When TlBeBr$_{3}$ [C2/m, monoclinic] is calculated with r2SCAN+rVV10, the electric field gradient V$_{zz}$ at Tl is 5.20 ×10²¹ V/m², the electric field gradient asymmetry η at the thallium nucleus is 0.80, the electric field gradient V$_{zz}$ at Be is -0.198 ×10²¹ V/m², the electric field gradient asymmetry η at the beryllium nucleus is 0.82, the modulus of the beryllium nuclear quadrupole coupling e²Qq/h is 0.254 MHz and the maximum beryllium nuclear quadrupole resonance (NQR) frequency is 0.140 MHz.
We ran r²SCAN on TiPd$_{2}$Cu [Pmmn, orthorhombic] and found that its Ti 3d projected DOS at the Fermi level (states/eV per Ti atom) is 1.04, its Pd 4d projected DOS at the Fermi level (states/eV per Pd atom) is 0.14 and its Cu 3d projected DOS at the Fermi level (states/eV per Cu atom) is 0.10.
We ran r2SCAN+rVV10 on SrCaMgAs$_{2}$ [Cmc2$_{1}$, orthorhombic] and found that its average volume of strontium atoms by Bader partitioning is 21.1 Å³, its average volume of calcium atoms by Bader partitioning is 14.3 Å³, its average volume of magnesium atoms by Bader partitioning is 7.0 Å³ and its average volume of arsenic atoms by Bader partitioning is 44.5 Å³.
When Ti$_{6}$SiTe$_{2}$ [P$\bar{6}$2m, hexagonal] is calculated with r²SCAN, the L* is 79, the a* value is -2, the color parameter b* is 9 and the CIELAB chroma is 9.
We ran r²SCAN on LiCaGe$_{2}$ [Pnma, orthorhombic] and found that its N(E$_{F}$) is 0.33 per eV per atom.
We ran r²SCAN on Ta$_{15}$Nb [Cmmm, orthorhombic] and found that its width of the photon-energy range with hyperbolic dispersion is 0.00 eV and its average imaginary part of the interband relative permittivity (800–2500 nm) is 7.1.
When C$_{13}$H$_{14}$Br$_{2}$ [P$\bar{1}$, triclinic] is calculated with r2SCAN+rVV10, the effective mass of holes in a direction inclined at 8° to [01$\bar{1}$] is 2.5 m_e and the hole mass 8° off the bc-plane normal is 12 m_e.
We ran r2SCAN+rVV10 on GeIrSe$_{4}$ [C2/m, monoclinic] and found that its shear modulus G is 17.9 GPa, its modulus of elasticity in tension is 48.1 GPa, its Poisson's ratio is 0.34, its ρ$_{calc}$ is 7.41 g/cm³, its bulk modulus under hydrostatic loading is 42.6 GPa and its universal anisotropy index A^U is 9.3.